DFT results

Compound  Symmetry  System  Method  Remark  Result
Ta2HfO4  I41/amd  -  DFT (r2SCAN)  -  volume 11.0 Å³ per atom
Hf2SiAs3  P-4m2  -  SCAN  -  volume 17.7 Å³ per atom
RuZrBr6  P31m  -  rVV10  -  lowest ω_opt(Γ) (< 0 if imaginary) 47.89 1/cm
Cu2ScInO2Te2  P4mm  at 5 gigapascals  DFT (r2SCAN)  without LO-TO splitting  maximum zone-center phonon frequency (no LO-TO splitting) 529 1/cm